crystal & system & theory & Bader charge of C (ground state) [e] & Bader charge of C (with the core hole, counting its charge) [e] & adsorbate's gain of Bader electrons with the core hole (which overstates the charge transfer) \\
\hline
α-cristobalite SiO2(101) with 4.9 single silanols per nm² & C atom (bonded to 3 H and C; one of 3 alike) of intact adsorbed Y(MeCp)3, coverage 0.61 per nm² & r2SCAN on r2SCAN+rVV10 geometries & 0.01 & -1.11 & 0.06 \\